Relaxed structures from a DFT study of S on C's site next to interstitial O in SiC (P63mc)

They can include metastable forms and reference structures, such as a clean host or a free molecule. Learned potentials proposed many of the starting structures, and made any amorphous part.

A periodic cell (C79OSSi80), relaxed in HSE06:
161
Lattice="-6.1457 10.6446 0 7.6821 -2.6612 -10.0564 -12.2914 -5.3223 0" pbc="T T T"
Si 1.532 -2.66 -10.054
Si 0.006 0.002 -10.055
Si 3.076 0.002 -10.054
Si -3.077 5.323 -10.051
Si 3.06 5.328 -10.05
Si -6.143 -5.326 -10.041
Si -0.01 -5.314 -10.044
Si -7.679 -2.66 -10.05
C -3.099 -5.138 -8.252
S -7.466 2.536 -8.335
C -10.941 2.59 -8.254
C -6.132 -5.334 -8.165
C -7.679 -2.652 -8.166
C 1.519 -2.658 -8.171
C 4.551 -2.661 -8.175
C -4.625 -2.65 -8.179
C -1.525 -2.63 -8.171
C -6.109 -0.059 -8.175
C -9.229 0.032 -8.16
C -3.062 -0.003 -8.169
C 0.012 0.011 -8.171
C 3.075 0.003 -8.171
C -4.52 2.66 -8.171
C -1.505 2.655 -8.175
C 1.549 2.665 -8.172
C -6.177 5.314 -8.155
C -3.088 5.316 -8.167
C -0.025 5.294 -8.173
Si -3.084 -3.476 -7.559
Si -0.09 7.068 -7.564
Si -4.517 -6.266 -7.533
Si -6.144 -3.566 -7.545
Si -0.01 -3.545 -7.542
Si -7.695 -0.877 -7.531
Si -4.587 -0.927 -7.541
Si -1.517 -0.876 -7.543
Si 1.541 -0.884 -7.545
Si 4.62 -0.884 -7.547
Si -5.838 1.602 -7.456
Si -3.003 1.768 -7.54
Si 0.024 1.778 -7.544
Si 3.08 1.776 -7.546
Si -4.625 4.441 -7.525
Si -1.547 4.422 -7.542
Si 1.532 4.437 -7.544
Si -3.103 7.096 -7.545
Si -9.42 1.822 -7.445
Si -7.823 4.576 -7.444
O -9.166 3.513 -7.17
C -9.218 -3.547 -5.653
C -6.149 -3.544 -5.651
C -3.078 -3.536 -5.657
C -10.761 -0.897 -5.651
C -1.537 -0.885 -5.653
C 1.535 -0.882 -5.652
C -12.307 1.768 -5.665
C -3.065 1.772 -5.65
C 0.001 1.772 -5.654
C -1.539 4.432 -5.652
C -6.147 7.106 -5.651
C -3.082 7.095 -5.655
C -7.692 -6.208 -5.65
C -7.683 -0.884 -5.644
C -4.609 -0.889 -5.649
C -9.245 1.706 -5.576
C -6.119 1.762 -5.632
C -4.606 4.437 -5.636
C -10.796 4.457 -5.614
C -7.636 4.489 -5.575
Si -6.157 -5.316 -5.026
Si -7.678 -2.658 -5.043
Si -4.612 -2.665 -5.027
Si -1.542 -2.66 -5.032
Si -9.228 -0.034 -4.991
Si -6.145 -0.018 -5.007
Si -3.071 -0.003 -5.028
Si -0.004 0 -5.037
Si 3.071 0.002 -5.038
Si -10.775 2.668 -5.013
Si -7.695 2.669 -5.035
Si -4.588 2.671 -5.006
Si -1.53 2.663 -5.03
Si 1.535 2.659 -5.037
Si -9.235 5.332 -5.011
Si -6.119 5.348 -4.988
Si -3.068 5.324 -5.027
Si -0.002 5.323 -5.036
Si -4.614 7.986 -5.043
Si -1.538 7.981 -5.046
C -10.756 -2.657 -3.152
C -7.679 -2.651 -3.162
C -12.29 -0.001 -3.15
C -0.012 -0.004 -3.154
C -13.819 2.652 -3.162
C -1.539 2.662 -3.152
C -4.617 7.976 -3.165
C -9.219 -5.322 -3.133
C -4.612 -2.662 -3.139
C -9.219 -0.016 -3.119
C -6.146 -0.003 -3.133
C -3.079 -0.003 -3.147
C -10.761 2.657 -3.129
C -7.676 2.658 -3.146
C -4.604 2.662 -3.132
C -12.289 5.323 -3.143
C -9.218 5.327 -3.128
C -6.129 5.331 -3.113
C -3.07 5.323 -3.141
C -7.687 7.981 -3.148
Si -7.651 -4.414 -2.56
Si -15.364 3.51 -2.571
Si -10.783 -4.424 -2.546
Si -12.298 -1.772 -2.523
Si -9.213 -1.779 -2.513
Si -6.145 -1.776 -2.507
Si -3.074 -1.776 -2.512
Si -13.823 0.882 -2.521
Si -10.756 0.881 -2.509
Si -7.684 0.885 -2.509
Si -4.609 0.886 -2.509
Si -1.548 0.89 -2.522
Si -12.292 3.549 -2.518
Si -9.217 3.546 -2.515
Si -6.142 3.551 -2.507
Si -3.067 3.551 -2.506
Si -10.752 6.21 -2.51
Si -7.677 6.21 -2.508
Si -4.599 6.212 -2.5
Si -6.149 8.862 -2.528
C -15.361 3.502 -0.689
C -13.787 6.232 -0.68
C -10.778 -4.426 -0.641
C -12.302 -1.771 -0.645
C -9.208 -1.771 -0.636
C -6.15 -1.777 -0.615
C -13.825 0.884 -0.63
C -10.756 0.883 -0.619
C -7.681 0.891 -0.622
C -4.616 0.888 -0.623
C -1.554 0.892 -0.644
C -12.288 3.547 -0.623
C -9.214 3.545 -0.623
C -6.142 3.55 -0.62
C -3.07 3.551 -0.619
C -10.746 6.21 -0.62
C -7.677 6.207 -0.622
C -4.601 6.217 -0.612
C -9.222 8.869 -0.621
C -6.151 8.856 -0.647
Si -15.344 5.309 -0.38
Si -10.757 -2.619 -0.019
Si -12.293 -0.006 -0.004
Si -9.215 0.003 0.001
Si -3.084 0.002 -0.001
Si -0.045 -0.024 -0.022
Si -13.813 2.647 -0.015
Si -10.747 2.655 0
Si -12.27 5.317 -0.012
Si -9.207 5.319 -0.003
Si -6.139 5.325 0.001
Si -7.688 7.978 0

A periodic cell (C79OSSi80), relaxed in DD-r2SCAN (15.1% exact exchange):
161
Lattice="-6.1389 10.6329 0 7.6736 -2.6582 -10.0476 -12.2778 -5.3164 0" pbc="T T T"
Si -6.138 -5.32 -10.031
Si -0.012 -5.308 -10.034
Si -7.673 -2.657 -10.04
Si -1.533 -2.655 -10.045
Si 1.529 -2.656 -10.044
Si -3.063 -0.006 -10.046
Si 0.005 0.002 -10.045
Si 3.071 0.002 -10.044
Si 1.54 2.661 -10.046
Si -3.075 5.317 -10.041
Si -0.007 5.31 -10.046
Si 3.054 5.323 -10.041
S -7.459 2.533 -8.327
C -6.128 -5.327 -8.158
C -3.096 -5.13 -8.245
C 1.516 -2.655 -8.163
C 4.545 -2.658 -8.167
C -7.672 -2.649 -8.158
C -4.621 -2.646 -8.17
C -1.525 -2.626 -8.163
C -6.103 -0.058 -8.166
C -9.221 0.032 -8.152
C -3.06 -0.003 -8.16
C 0.01 0.011 -8.163
C 3.07 0.003 -8.163
C -10.932 2.585 -8.246
C -4.518 2.656 -8.162
C -1.506 2.652 -8.167
C 1.546 2.662 -8.164
C -3.086 5.311 -8.159
C -0.027 5.288 -8.165
C -6.171 5.308 -8.147
Si -3.083 -3.472 -7.552
Si -0.091 7.06 -7.557
Si -4.512 -6.26 -7.526
Si -6.138 -3.562 -7.537
Si -0.012 -3.541 -7.534
Si -7.688 -0.876 -7.523
Si -4.583 -0.926 -7.533
Si -1.517 -0.875 -7.535
Si 1.538 -0.882 -7.537
Si 4.613 -0.883 -7.54
Si -3.002 1.767 -7.532
Si 0.022 1.776 -7.536
Si 3.075 1.774 -7.539
Si -4.621 4.436 -7.517
Si -1.547 4.418 -7.534
Si 1.528 4.432 -7.536
Si -3.1 7.089 -7.537
Si -5.835 1.602 -7.449
Si -9.411 1.823 -7.438
Si -7.818 4.57 -7.437
O -9.16 3.51 -7.17
C -3.076 -3.531 -5.65
C -12.295 1.766 -5.658
C -7.685 -6.201 -5.644
C -9.21 -3.543 -5.647
C -6.144 -3.54 -5.645
C -10.751 -0.895 -5.644
C -7.676 -0.883 -5.638
C -4.605 -0.888 -5.643
C -1.536 -0.883 -5.647
C 1.531 -0.882 -5.647
C -9.236 1.706 -5.571
C -6.113 1.76 -5.627
C -3.062 1.771 -5.644
C 0 1.771 -5.648
C -4.603 4.432 -5.631
C -1.539 4.427 -5.646
C -10.785 4.452 -5.607
C -7.63 4.484 -5.57
C -6.141 7.098 -5.645
C -3.08 7.087 -5.649
Si -6.152 -5.311 -5.021
Si -7.672 -2.655 -5.037
Si -4.608 -2.662 -5.021
Si -1.542 -2.657 -5.027
Si -9.22 -0.032 -4.987
Si -6.14 -0.019 -5.002
Si -3.069 -0.003 -5.022
Si -0.005 0 -5.031
Si 3.066 0.002 -5.033
Si -10.765 2.665 -5.006
Si -7.688 2.665 -5.027
Si -4.585 2.668 -5
Si -1.53 2.66 -5.024
Si 1.532 2.657 -5.031
Si -9.227 5.327 -5.003
Si -6.116 5.341 -4.983
Si -3.067 5.318 -5.022
Si -0.004 5.317 -5.03
Si -4.611 7.977 -5.037
Si -1.538 7.972 -5.04
C -7.672 -2.648 -3.158
C -0.013 -0.003 -3.15
C -13.806 2.65 -3.158
C -4.613 7.967 -3.161
C -9.21 -5.316 -3.131
C -10.746 -2.654 -3.148
C -4.609 -2.659 -3.135
C -12.278 -0.001 -3.146
C -9.211 -0.015 -3.116
C -6.141 -0.003 -3.129
C -3.077 -0.003 -3.143
C -10.751 2.655 -3.124
C -7.669 2.655 -3.141
C -4.6 2.659 -3.129
C -1.538 2.659 -3.148
C -12.277 5.317 -3.139
C -9.21 5.321 -3.123
C -6.124 5.325 -3.111
C -3.068 5.317 -3.138
C -7.68 7.972 -3.144
Si -7.645 -4.409 -2.556
Si -15.349 3.507 -2.567
Si -10.772 -4.419 -2.542
Si -12.286 -1.77 -2.52
Si -9.205 -1.777 -2.509
Si -6.14 -1.774 -2.504
Si -3.072 -1.774 -2.509
Si -13.809 0.881 -2.517
Si -10.745 0.88 -2.505
Si -7.677 0.884 -2.505
Si -4.606 0.886 -2.505
Si -1.548 0.89 -2.518
Si -12.281 3.545 -2.514
Si -9.209 3.543 -2.511
Si -6.136 3.547 -2.504
Si -3.065 3.547 -2.502
Si -10.742 6.204 -2.506
Si -7.671 6.203 -2.504
Si -4.597 6.205 -2.497
Si -6.144 8.853 -2.524
C -15.345 3.499 -0.687
C -13.774 6.225 -0.678
C -10.767 -4.421 -0.638
C -12.29 -1.769 -0.643
C -9.2 -1.768 -0.635
C -6.145 -1.774 -0.614
C -13.811 0.883 -0.628
C -10.745 0.883 -0.617
C -7.674 0.89 -0.62
C -4.613 0.888 -0.622
C -1.554 0.891 -0.642
C -12.276 3.543 -0.621
C -9.206 3.542 -0.621
C -6.137 3.547 -0.618
C -3.068 3.547 -0.617
C -10.736 6.203 -0.618
C -7.671 6.2 -0.62
C -4.598 6.21 -0.611
C -6.146 8.846 -0.645
C -9.214 8.859 -0.619
Si -15.328 5.304 -0.375
Si -10.746 -2.615 -0.016
Si -12.281 -0.005 -0.002
Si -3.082 0.002 0.001
Si -0.048 -0.025 -0.019
Si -13.799 2.644 -0.014
Si -12.257 5.311 -0.011
Si -9.199 5.313 -0.002

A periodic cell (C79OSSi80), relaxed in r2SCAN:
161
Lattice="-6.1558 10.6621 0 7.6947 -2.6655 -10.0771 -12.3115 -5.3311 0" pbc="T T T"
Si -6.155 -5.334 -10.061
Si -0.012 -5.323 -10.064
Si -7.694 -2.664 -10.069
Si -1.537 -2.662 -10.075
Si 1.533 -2.664 -10.073
Si -3.072 -0.006 -10.075
Si 0.005 0.002 -10.074
Si 3.079 0.002 -10.074
Si 1.544 2.668 -10.075
Si -3.083 5.331 -10.07
Si -0.007 5.325 -10.076
Si 3.063 5.337 -10.07
S -7.479 2.54 -8.351
C -3.104 -5.144 -8.269
C -10.962 2.591 -8.271
C -6.146 -5.341 -8.182
C -7.693 -2.656 -8.182
C -4.634 -2.653 -8.194
C 1.52 -2.662 -8.187
C 4.557 -2.665 -8.191
C -1.529 -2.633 -8.187
C -6.12 -0.059 -8.191
C -9.246 0.031 -8.177
C -3.068 -0.003 -8.184
C 0.01 0.011 -8.187
C 3.078 0.003 -8.188
C -4.53 2.664 -8.187
C -1.51 2.659 -8.191
C 1.55 2.669 -8.188
C -6.187 5.324 -8.172
C -3.094 5.325 -8.183
C -0.027 5.302 -8.189
Si -6.156 -3.571 -7.56
Si -3.091 -3.481 -7.574
Si -0.011 -3.55 -7.556
Si -4.596 -0.928 -7.555
Si -1.521 -0.877 -7.557
Si 1.542 -0.885 -7.56
Si 4.625 -0.885 -7.562
Si -3.011 1.771 -7.554
Si 0.022 1.781 -7.558
Si 3.083 1.779 -7.561
Si -1.551 4.43 -7.556
Si 1.532 4.444 -7.558
Si -3.109 7.108 -7.559
Si -0.091 7.079 -7.579
Si -4.527 -6.276 -7.548
Si -7.709 -0.879 -7.545
Si -5.852 1.606 -7.471
Si -9.436 1.825 -7.46
Si -4.633 4.448 -7.54
Si -7.838 4.584 -7.459
O -9.185 3.521 -7.19
C -7.706 -6.219 -5.661
C -9.235 -3.552 -5.664
C -6.161 -3.55 -5.662
C -3.085 -3.541 -5.667
C -10.781 -0.898 -5.661
C -7.697 -0.886 -5.654
C -4.618 -0.891 -5.659
C -1.541 -0.886 -5.664
C 1.535 -0.884 -5.664
C -12.329 1.771 -5.675
C -3.071 1.775 -5.66
C 0 1.775 -5.664
C -1.544 4.439 -5.663
C -6.158 7.117 -5.661
C -3.089 7.107 -5.666
C -9.262 1.71 -5.587
C -6.13 1.764 -5.644
C -4.615 4.444 -5.647
C -10.815 4.464 -5.623
C -7.651 4.497 -5.586
Si -7.693 -2.663 -5.051
Si -4.623 7.999 -5.052
Si -1.543 7.994 -5.055
Si -6.169 -5.325 -5.035
Si -4.621 -2.67 -5.036
Si -1.546 -2.665 -5.041
Si -9.245 -0.032 -5.001
Si -6.157 -0.019 -5.017
Si -3.077 -0.003 -5.036
Si -0.005 0 -5.046
Si 3.074 0.002 -5.048
Si -10.795 2.672 -5.02
Si -7.709 2.673 -5.042
Si -4.597 2.675 -5.015
Si -1.534 2.667 -5.038
Si 1.536 2.664 -5.045
Si -9.252 5.342 -5.018
Si -3.075 5.333 -5.036
Si -0.004 5.332 -5.044
Si -6.132 5.356 -4.997
C -10.776 -2.662 -3.157
C -7.693 -2.656 -3.167
C -12.312 -0.001 -3.155
C -3.085 -0.003 -3.152
C -0.013 -0.004 -3.159
C -13.844 2.657 -3.168
C -7.69 2.662 -3.151
C -1.543 2.666 -3.157
C -7.701 7.994 -3.153
C -4.626 7.989 -3.17
C -9.236 -5.331 -3.141
C -4.621 -2.666 -3.145
C -9.236 -0.015 -3.125
C -6.158 -0.003 -3.139
C -10.781 2.662 -3.134
C -4.613 2.667 -3.138
C -12.311 5.332 -3.148
C -9.235 5.336 -3.133
C -6.141 5.34 -3.12
C -3.076 5.332 -3.147
Si -7.666 -4.422 -2.564
Si -15.391 3.517 -2.574
Si -10.801 -4.431 -2.549
Si -12.319 -1.775 -2.527
Si -9.23 -1.782 -2.516
Si -6.157 -1.779 -2.512
Si -3.081 -1.779 -2.516
Si -13.847 0.883 -2.525
Si -10.775 0.883 -2.512
Si -7.698 0.886 -2.512
Si -4.619 0.888 -2.513
Si -1.552 0.892 -2.525
Si -12.314 3.555 -2.522
Si -9.234 3.552 -2.518
Si -6.153 3.557 -2.511
Si -3.074 3.557 -2.51
Si -10.771 6.221 -2.514
Si -7.692 6.22 -2.512
Si -4.609 6.222 -2.505
Si -6.161 8.877 -2.532
C -15.387 3.509 -0.689
C -13.812 6.242 -0.681
C -10.797 -4.433 -0.64
C -12.324 -1.774 -0.645
C -9.225 -1.773 -0.637
C -6.162 -1.779 -0.616
C -13.849 0.885 -0.63
C -10.775 0.885 -0.619
C -7.695 0.893 -0.622
C -4.625 0.89 -0.624
C -1.558 0.894 -0.644
C -12.31 3.552 -0.623
C -9.231 3.551 -0.623
C -6.153 3.556 -0.62
C -3.077 3.557 -0.62
C -10.766 6.22 -0.62
C -7.692 6.217 -0.622
C -4.61 6.227 -0.613
C -9.239 8.884 -0.621
C -6.163 8.87 -0.647
Si -15.371 5.318 -0.374
Si -10.775 -2.622 -0.016
Si -12.315 -0.005 -0.002
Si -3.091 0.002 0.001
Si -0.048 -0.025 -0.019
Si -13.838 2.651 -0.014
Si -12.291 5.325 -0.01
Si -9.224 5.328 -0.001

A periodic cell (C159OSSi160), relaxed in r2SCAN:
321
Lattice="-6.1558 -10.6621 10.0771 6.1558 10.6621 10.0771 -12.3115 5.3311 10.0771" pbc="T T T"
Si 0 0.001 0.001
C -0.001 0.001 1.888
Si -1.54 -0.889 2.515
Si 0.001 1.778 2.515
C -3.079 -3.556 4.408
C -1.54 -0.889 4.411
C -3.079 1.776 4.411
C 0 1.777 4.408
Si -3.079 0 5.028
Si -4.618 2.668 5.029
Si -1.538 2.67 5.021
Si 1.538 2.666 5.036
C -3.08 -5.33 6.926
C -4.626 -2.673 6.902
C -6.166 -0.002 6.916
C -3.077 -0.001 6.932
C -7.699 2.668 6.917
C -4.621 2.675 6.916
C -1.536 2.676 6.902
C 1.537 2.666 6.927
C -0.002 5.329 6.93
C 3.075 5.327 6.933
Si -6.161 -1.784 7.544
Si -3.079 -1.816 7.501
Si -4.644 0.904 7.527
Si -1.506 0.908 7.501
Si -3.074 3.56 7.544
Si -4.619 -4.443 7.557
Si -7.708 0.894 7.55
Si -6.167 3.562 7.55
Si -0.001 3.556 7.557
Si -1.54 6.221 7.558
Si 1.536 6.209 7.574
C -6.163 -1.79 9.429
C -3.075 -1.825 9.387
C -7.714 0.896 9.433
C -4.639 0.901 9.438
C -1.496 0.908 9.387
C -6.172 3.566 9.433
C -3.069 3.564 9.429
C -6.151 -7.104 9.464
C -7.697 -4.447 9.452
C -4.618 -4.437 9.455
C -9.236 3.556 9.453
C -0.004 3.551 9.456
C -4.618 6.22 9.452
C -1.537 6.223 9.452
C 1.536 6.213 9.464
C 3.077 8.885 9.457
Si -3.056 -0.013 9.704
Si -4.615 -7.994 10.082
Si -6.157 -5.328 10.081
Si -3.081 -5.327 10.08
Si -7.703 -2.672 10.077
Si -4.633 -2.661 10.082
Si -9.248 0.003 10.077
Si -6.205 -0.023 10.06
Si -10.773 2.667 10.079
Si -7.696 2.666 10.092
Si -4.621 2.718 10.06
Si -1.55 2.676 10.082
Si 1.536 2.666 10.08
Si -9.235 5.331 10.08
Si -6.165 5.34 10.077
Si -3.075 5.339 10.077
Si -0.004 5.33 10.081
Si 3.074 5.328 10.082
Si -1.538 7.999 10.078
Si 1.537 7.995 10.078
Si 4.615 7.996 10.078
S -2.854 -0.13 11.806
C -6.349 -0.073 11.886
C -4.649 2.868 11.886
C -7.695 -7.997 11.966
C -4.617 -7.994 11.968
C -9.239 -5.342 11.964
C -6.158 -5.331 11.967
C -3.082 -5.318 11.969
C -10.784 -2.668 11.966
C -7.724 -2.697 11.966
C -4.63 -2.637 11.977
C -9.295 0.001 11.963
C -10.777 2.666 11.964
C -7.685 2.659 11.972
C -1.568 2.659 11.977
C 1.532 2.662 11.97
C -9.237 5.334 11.966
C -0.002 5.331 11.967
C 3.07 5.328 11.968
C -6.188 5.381 11.964
C -3.063 5.366 11.966
C -7.707 8.013 11.966
C -4.614 7.995 11.966
C -1.533 8.007 11.965
C 1.539 7.996 11.966
C 4.614 7.996 11.965
C 3.078 10.662 11.964
Si -9.233 -8.886 12.593
Si -7.697 -6.219 12.593
Si -4.62 -6.217 12.598
Si -9.25 -3.57 12.596
Si -6.166 -3.555 12.6
Si -3.093 -3.545 12.613
Si -10.804 -0.888 12.597
Si -7.79 -0.918 12.58
Si -6.07 1.727 12.608
Si -12.312 1.777 12.592
Si -9.225 1.782 12.595
Si -0.012 1.783 12.613
Si -10.771 4.441 12.591
Si -7.696 4.432 12.595
Si -1.543 4.449 12.6
Si 1.533 4.442 12.598
Si -4.639 4.538 12.58
Si -9.236 7.108 12.597
Si -6.172 7.132 12.598
Si -3.068 7.123 12.597
Si -0.002 7.109 12.593
Si 3.076 7.106 12.593
Si -4.606 9.758 12.598
Si -1.532 9.776 12.595
Si 1.54 9.774 12.593
Si -1.225 -1.07 12.681
Si -4.821 -0.838 12.695
Si -3.223 1.926 12.695
O -4.567 0.859 12.955
C -10.773 -6.219 14.488
C -7.699 -6.219 14.485
C -4.619 -6.219 14.493
C -12.315 -3.554 14.491
C -9.242 -3.557 14.491
C -6.165 -3.565 14.498
C -3.078 -3.559 14.506
C -13.855 -0.889 14.492
C -10.784 -0.89 14.492
C -7.717 -0.894 14.487
C -1.509 -0.906 14.508
C -12.313 1.774 14.485
C -9.244 1.778 14.495
C -6.201 1.802 14.535
C 0.005 1.778 14.506
C -10.771 4.441 14.485
C 1.537 4.443 14.493
C -7.701 4.45 14.495
C -4.623 4.463 14.487
C -1.534 4.454 14.498
C -9.237 7.111 14.493
C -6.161 7.117 14.494
C -3.078 7.113 14.492
C -0.003 7.11 14.486
C -7.696 9.774 14.494
C -4.616 9.771 14.492
C -1.539 9.774 14.488
C 1.539 9.774 14.488
C 0.001 12.439 14.488
C -4.645 -0.955 14.567
C -3.034 1.833 14.567
Si -12.309 -5.328 15.114
Si -9.236 -5.33 15.112
Si -6.162 -5.336 15.116
Si -13.85 -2.664 15.116
Si -10.776 -2.666 15.115
Si -7.703 -2.665 15.115
Si -12.316 -0.001 15.114
Si -9.243 0.001 15.115
Si -6.181 0.009 15.137
Si -3.091 0.007 15.111
Si -13.847 2.66 15.099
Si -10.774 2.663 15.11
Si -7.714 2.676 15.133
Si -4.638 2.681 15.137
Si -12.305 5.328 15.098
Si -9.234 5.333 15.112
Si -6.162 5.337 15.115
Si -3.082 5.335 15.116
Si 0.001 5.337 15.117
Si 3.075 5.331 15.114
Si -7.698 7.997 15.118
Si -4.618 7.995 15.117
Si -1.542 7.997 15.112
Si 1.534 7.993 15.098
Si -9.235 10.656 15.121
Si -6.154 10.652 15.121
Si -3.078 10.659 15.114
Si -0.003 10.662 15.107
Si -4.629 -2.7 15.158
Si -1.514 2.691 15.158
C -12.313 -5.325 16.999
C -9.234 -5.328 16.998
C -13.851 -2.663 17.004
C -10.773 -2.666 17.004
C -7.697 -2.666 17.006
C -4.62 -2.684 17.035
C -12.311 -0.002 17.003
C -9.238 0.001 17.007
C -6.166 -0.001 17.022
C -3.073 -0.004 17.003
C -13.842 2.656 16.984
C -10.774 2.665 17.003
C -7.708 2.673 17.024
C -4.621 2.674 17.022
C -1.524 2.676 17.035
C 1.542 2.668 17.01
C -12.299 5.327 16.984
C -9.233 5.332 17.004
C -6.158 5.333 17.006
C -3.079 5.332 17.006
C 0.001 5.333 17.007
C -7.697 7.997 17.006
C -4.619 7.996 17.005
C -1.544 7.995 16.998
C -6.159 10.659 17.007
C -3.084 10.661 16.999
C -4.617 13.327 17.005
Si -13.851 -4.439 17.636
Si -10.773 -4.442 17.634
Si -15.388 -1.775 17.638
Si -12.31 -1.78 17.634
Si -9.235 -1.776 17.635
Si -6.159 -1.78 17.644
Si -3.081 -1.781 17.642
Si -13.848 0.88 17.629
Si -10.773 0.888 17.634
Si -7.702 0.893 17.644
Si -4.62 0.89 17.635
Si -1.537 0.892 17.642
Si -12.309 3.551 17.622
Si -9.238 3.557 17.642
Si -6.163 3.557 17.644
Si -3.077 3.557 17.644
Si -10.765 6.221 17.629
Si -7.694 6.22 17.635
Si -4.618 6.219 17.636
Si -1.541 6.219 17.635
Si -9.235 8.882 17.638
Si -6.157 8.882 17.638
Si -3.081 8.885 17.635
Si -7.698 11.544 17.642
Si -4.621 11.549 17.636
Si -3.078 14.217 17.639
Si 0.008 3.56 17.652
C -16.929 -4.439 19.534
C -13.857 -4.435 19.527
C -15.391 -1.771 19.532
C -12.311 -1.781 19.528
C -9.234 -1.777 19.531
C -6.157 -1.777 19.536
C -13.846 0.88 19.526
C -10.772 0.886 19.531
C -7.697 0.889 19.538
C -4.616 0.888 19.53
C -1.539 0.889 19.534
C -12.307 3.55 19.524
C -9.235 3.556 19.537
C -6.157 3.556 19.537
C -3.078 3.554 19.536
C -10.763 6.22 19.526
C -7.691 6.221 19.53
C -4.617 6.22 19.531
C -9.237 8.882 19.533
C -6.159 8.885 19.531
C -3.082 8.885 19.53
C -7.701 11.549 19.533
C -4.628 11.552 19.527
C -6.158 14.216 19.533
Si -13.834 2.647 20.138
Si -12.287 5.324 20.138
Si -13.854 -2.661 20.155
Si -10.772 -2.668 20.155
Si -12.306 -0.011 20.151
Si -9.232 -0.003 20.156
Si -6.155 0 20.154
Si -3.078 0 20.154
Si -10.765 2.66 20.155
Si -7.693 2.666 20.157
Si -4.617 2.665 20.154
Si -1.538 2.667 20.156
Si -9.222 5.332 20.153
Si -6.152 5.332 20.155
Si -3.08 5.329 20.155
Si -7.696 7.996 20.156
Si -4.62 7.996 20.156
Si -6.163 10.662 20.155
C -12.297 -0.032 22.04
C -9.229 -0.004 22.044
C -6.152 0.001 22.042
C -13.801 2.588 22.041
C -10.757 2.656 22.047
C -7.687 2.664 22.045
C -4.616 2.662 22.042
C -12.218 5.326 22.041
C -9.195 5.334 22.041
C -6.146 5.331 22.043
C -7.699 7.997 22.044
C -6.178 10.662 22.042
Si -13.858 -0.884 22.676
Si -12.271 1.715 22.678
Si -9.219 1.768 22.675
Si -6.151 1.775 22.672
Si -10.697 4.438 22.678
Si -7.672 4.441 22.675
Si -4.614 4.438 22.671
Si -9.232 7.111 22.677
Si -6.16 7.107 22.674
Si -7.706 9.774 22.675
C -12.304 1.766 24.572
C -9.23 1.774 24.567
C -10.759 4.44 24.572
C -7.689 4.443 24.568
C -9.232 7.108 24.571
Si -13.848 2.642 25.216
Si -10.765 2.66 25.197
Si -7.693 2.666 25.189
Si -12.289 5.339 25.216
Si -9.223 5.333 25.198
Si -10.766 7.999 25.198
C -13.849 2.66 27.093
C -12.306 5.332 27.093
C -9.232 5.333 27.083
Si -12.309 3.552 27.719
Si -10.768 6.223 27.72
